According to r2SCAN+rVV10//rev-vdW-DF2, Al(C₂H₅)₂Cl on Al-terminated D0₂₃-ZrAl₃(110) (remark: the same calculation in rev-vdW-DF2 missed its lab check on binding energies; some starts fell apart, so it may be short-lived) has a Gibbs adsorption energy within the harmonic approximation at 200 °C and 10 Pa of -0.40 eV, a Gibbs adsorption energy within the harmonic approximation at 300 °C and 10 Pa of -0.12 eV and a Gibbs adsorption energy within the harmonic approximation at 400 °C and 10 Pa of 0.15 eV.

At the optB88-vdW//rev-vdW-DF2 level, CH₃I* on Al/Cu-terminated θ-CuAl₂(101) (remark: the same calculation in rev-vdW-DF2 missed its lab check on binding energies) shows a Gibbs adsorption energy within the harmonic approximation at 200 °C and 10 Pa of 0.60 eV, a Gibbs adsorption energy within the harmonic approximation at 300 °C and 10 Pa of 0.81 eV and a Gibbs adsorption energy within the harmonic approximation at 400 °C and 10 Pa of 1.02 eV.

According to rev-vdW-DF2, Al(CH₃CH(CH₂)CH₃)3 on Al-terminated Ni₂Al₃(101̄1) (remark: this method missed its lab check on binding energies; some starts fell apart, so it may be short-lived) has a Gibbs adsorption energy within the harmonic approximation at 200 °C and 10 Pa of -0.03 eV, a Gibbs adsorption energy within the harmonic approximation at 300 °C and 10 Pa of 0.27 eV and a Gibbs adsorption energy within the harmonic approximation at 400 °C and 10 Pa of 0.56 eV.